Simulation summary

PBEsol predicts that ordered ZnSe0.5Te0.5 (space group R3m) (-2% uniaxial strain along [0001]) has a cell volume per atom of 24.9 Å³ per atom.
SCAN gives In6AlAs4Sb3 (space group R3m) a cell volume per atom of 30.2 Å³ per atom.